DFT results

Q: What does HSE06 give for Fe on a lattice site (FeSi) in Si (charge +1, spin 3/2, about Cs symmetry, nucleus: Si with 4 Si at 2.32 to 2.36 Å, 3.95 Å from the atom with the most spin, mean of 2 alike) (remark: not fully relaxed; may be spin-contaminated; not a gapped ground state in this method; sensitive to the k-mesh; the isotropic part lacks core polarization)?
A: The principal ²⁹Si hyperfine value (smallest in size) is -2.95 MHz, the principal ²⁹Si hyperfine value (middle in size) is -3.92 MHz and the principal ²⁹Si hyperfine value (largest in size) is -5.37 MHz.